compound, symmetry, theory, volume [Å³/atom]
Li2BaSi6O14, P2, r²SCAN, 13.7
LaGaOSe₂, Pca2₁, r²SCAN, 22.0
FeCrBr₄, P2/c, r2SCAN+U+rVV10, 25.9
ordered K₀.₅Li₀.₅F, I4̄2d, r2SCAN+rVV10, 13.5